HSE06 hybrid DFT run on RhPtPdSn [Pmmm] finished: density of states within about 0.4 eV of the Fermi level = 0.610 states/eV per atom
r2SCAN meta-GGA run on TiCo4Au [No. 216], gold-site platinum, substituted fraction x = 1/4 (remark: doubtful) finished: density of states within about 0.4 eV of the Fermi level = 0.988 states/eV per atom, spin polarisation near the Fermi level = -54.24 %, largest spin moment on one atom = 1.822 μB
SCAN+rVV10 run on Pd16Al15Ir [R3] finished: density of states within about 0.4 eV of the Fermi level = 0.358 states/eV per atom
vdW-DF-C09 run on HfSnS2Se2 [P2/m] finished: density of states within about 0.4 eV of the Fermi level = 0.244 states/eV per atom
r²SCAN+SOC run on 1T-NbS2 finished: density of states within about 0.4 eV of the Fermi level = 0.518 states/eV per atom
DFT-LDA run on Zr3AlN2 [P63/mmc] finished: density of states within about 0.4 eV of the Fermi level = 0.462 states/eV per atom
r²SCAN+SOC run on SrMg6Sn2 [No. 123], neutral magnesium-site vacancy (site 3 of 3), 36-atom host supercell finished: density of states within about 0.4 eV of the Fermi level = 0.315 states/eV per atom
HSE06 hybrid DFT run on HfRe3S4Te4 [No. 160], neutral hafnium self-interstitial, 24-atom host supercell finished: density of states within about 0.4 eV of the Fermi level = 0.218 states/eV per atom
DFT (PBEsol) run on Yb2Pd5Pt [No. 139] finished: density of states within about 0.4 eV of the Fermi level = 4.553 states/eV per atom, shear modulus (Hill average) = 54.98 GPa, Young's modulus (Hill average) = 146.8 GPa, highest zone-centre vibration of the computed cell = 183.8 cm⁻¹, energy of mixing from YbPt3 and YbPd3 in the Pm-3m structure = -4.572 meV/atom, Poisson's ratio (Hill average) = 0.335
HSE06 hybrid DFT run on Ba2Sr3In5Sn [P-6m2], neutral Sn-on-In antisite (10-fold site), 33-atom cell finished: density of states within about 0.4 eV of the Fermi level = 0.306 states/eV per atom
DFT (PBEsol) run on NbCr4Ga [No. 216], gallium-site silicon, substituted fraction x = 1/4 finished: density of states within about 0.4 eV of the Fermi level = 0.621 states/eV per atom
HSE06 hybrid DFT run on Zn3Ga2Ge3N8 [No. 35], gallium-site cadmium (site 1 of 2), substituted fraction x = 1/4 finished: density of states within about 0.4 eV of the Fermi level = 0.069 states/eV per atom
r²SCAN+SOC run on LuPdSn [No. 157] finished: density of states within about 0.4 eV of the Fermi level = 0.364 states/eV per atom
r²SCAN+SOC run on Sr3Cu4Al2 [C2/m], Y substituting for Sr (15-fold site), 1 in 9 finished: density of states within about 0.4 eV of the Fermi level = 0.474 states/eV per atom
HSE12s run on ZrSnSe4, tin-site gallium in a sheet, doped with 16.7% gallium finished: density of states within about 0.4 eV of the Fermi level = 0.278 states/eV per atom
DFT (PBEsol) run on Zr6Co4AgAu [No. 139] (remark: doubtful: the cells may be in different spin or electronic states, so their differences needn't come from the stated change) finished: density of states within about 0.4 eV of the Fermi level = 1.107 states/eV per atom